Crystal & Space group & Functional & Remark & Result \\
\hline
Al$_{3}$BP$_{3}$N & Pmm2 & AM05 & doubtful & hole mass (harmonic mean over directions) 0.535 m_e \\
SnSSe & P6$_{3}$mc & rVV10 & without LO-TO splitting & top optical phonon 294 cm⁻¹ \\